GaAlSb2 (Pmc21)
functional: PBE+D3(BJ)
remark: doubtful: it includes the strain energy of another functional's geometry
formation energy: -0.1 eV/atom

CuBiOTe (P4/nmm), +1% biaxial strain in the (100) plane
functional: PET-OMat-S (machine-learned potential)
ΔE vs. the undeformed cell: 1.291 meV per atom
avg. in-plane stress (+ = tension): 1.004 GPa

TiNbO4 (I41md)
functional: PET-OMat-S (machine-learned potential)
lowest optical-branch frequency at the BZ center (negative for an imaginary mode): 116.8 cm⁻¹

Cd2HgSeTe2 (I-4m2)
functional: WC
average volume per atom: 32 Å3/atom

CrWN2 (P-6m2)
functional: revPBE
net magnetic moment μ: 0.3 μ_B/atom

Zn2SnSiO6 (R3)
functional: rigid-ion Morse (force field)
average volume per atom: 10 Å3/atom

InAlO3 (Cc), +3% strain along [010], no Poisson relaxation
functional: GGA-PBE
computed lowest direct band-gap energy E_dir: 2.124 eV

Pt5Al3 (Pbam), +2.4% isotropic strain within the (001) plane
functional: MEAM (force field)
ΔE vs. the undeformed cell: 12.44 meV per atom
avg. in-plane stress (+ = tension): 5.305 GPa

PbSi7C8 (P3m1), -0.75% strain applied along the [0001] axis
functional: GFN1-xTB (tight binding)
ΔE vs. the undeformed cell: 0.837 meV per atom
tension-positive uniaxial stress: -2.953 GPa

CaAg4Cd2Sn (R-3m)
functional: PET-OMAD-S (machine-learned potential)
C11: 103.4 GPa
C12: 57.82 GPa
C13: 51.47 GPa
C33: 71.51 GPa
C44: 1.61 GPa

Y4Bi2NbSbSe14 (C2/m)
functional: SevenNet-0 (machine-learned potential)
modulus of rigidity (Hill average): 13.25 GPa
E_Hill: 36.58 GPa

RbFeMo2O8 (P-3m1), -3% strain applied along the [1-100] axis
functional: PET-OMat-S (machine-learned potential)
ΔE vs. the undeformed cell: -1.055 meV per atom
tension-positive uniaxial stress: 0.217 GPa

Al4P3Sb (Cm), +1.2% shear strain between [010] and [001]
functional: CHGNet 0.3.0 (machine-learned potential)
ΔE vs. the undeformed cell: 0.180 meV per atom
τ_shear: 0.186 GPa

Co6PtNi (P-6m2)
functional: BLYP
net magnetic moment μ: 1.3 μ_B/atom

Ta3Ti2WN6 (P3), -1.2% isotropic strain within the (0001) plane
functional: CHGNet 0.3.0 (machine-learned potential)
ΔE vs. the undeformed cell: 3.443 meV per atom
avg. in-plane stress (+ = tension): -4.437 GPa

Ge2SiN4 (P21/m)
functional: GGA-PBE
hole effective mass (harmonic mean over directions): 1.402 m0